Calculated properties

alpha-quartz germanium oxide, K_i center; DFT (r2SCAN); nearest-neighbour distance d_NN of K (neighbour: O), charge +1: 2.39 Å